Calculated properties

| crystal | symmetry | functional | vibrational free energy (50 K) [meV/atom] | vibrational free energy (100 K) [meV/atom] | vibrational free energy (200 K) [meV/atom] | vibrational free energy (298 K) [meV/atom] | vibrational free energy (600 K) [meV/atom] | vibrational free energy (1000 K) [meV/atom] |
|---|---|---|---|---|---|---|---|---|
| ordered Bi₂Te₁.₅Se₁.₅ | Cm, monoclinic | r2SCAN+rVV10 | 15 | 6 | -26 | -71 | -252 | -553 |
| AlNbO₄ | C2/m, monoclinic | r2SCAN meta-GGA | 80 | 79 | 73 | 61 | -10 | -158 |
| Li₈NbO₆ | P1̄, triclinic | r2SCAN meta-GGA | 76 | 76 | 71 | 59 | -11 | -157 |
| ClFeO₃Sr₂ | P4/nmm, tetragonal | r2SCAN+U | 48 | 46 | 33 | 10 | -98 | -298 |
| CsOH | Pnma | r2SCAN meta-GGA | 119 | 113 | 93 | 64 | -57 | -268 |
| olivine-type BeF₄Na₂ | - | r2SCAN meta-GGA | 61 | 60 | 49 | 30 | -65 | -247 |
| Ca₃MgMnO₆ | R3̄c, rhombohedral | r2SCAN+U | 65 | 64 | 57 | 42 | -39 | -202 |
| BLa₃O₉Te | P6₃, hexagonal | r2SCAN meta-GGA | 72 | 70 | 60 | 43 | -45 | -217 |
| tavorite FFeLiO₄S | P1̄, triclinic | r2SCAN+U | 83 | 81 | 72 | 56 | -25 | -186 |
| ScGaCr2O6 | R3 | r2SCAN+U | 74 | 74 | 68 | 56 | -15 | -165 |
| CuMgCoF6 | C2/c | r2SCAN+U | 53 | 51 | 41 | 23 | -74 | -259 |
| BiHO₆Se₂ | Cc, monoclinic | r2SCAN+rVV10 | 87 | 84 | 71 | 51 | -44 | -223 |